{"compound": "Li₅Fe₂O₈", "space_group": "P2", "method": "r2SCAN+U", "volume [Å³/atom]": 8.9}
{"compound": "Li₃Lu₃C₂Cl₄", "space_group": "P3̄m1", "method": "r2SCAN", "volume [Å³/atom]": 16.8}
{"compound": "LiPdF₄", "space_group": "I4₁md", "method": "r2SCAN", "calculated least direct gap [eV]": 1.07}
{"compound": "lithium aluminum oxide", "space_group": "P4₁2₁2", "method": "r2SCAN", "density [g/cm³]": 2.63, "energy above competing phases [meV/atom]": 11, "cohesive energy [eV/atom]": 5.67, "measured": "density = 2.615 g/cm³ (γ)"}
{"compound": "Ca₂Be₂AsP₃", "space_group": "Pm", "method": "r2SCAN", "bulk modulus [GPa]": 68}
{"compound": "ScSnSe₂Br", "space_group": "Pnma", "method": "PBE", "volume [Å³/atom]": 29.8}
{"compound": "Mn(AsF₆)F₂", "space_group": "C2", "method": "r2SCAN+U", "formation energy [eV/atom]": -2.38}
{"compound": "Na₂SrTa₂O₇", "space_group": "I4/mmm", "method": "HSE06", "calculated band gap [eV]": 3.74}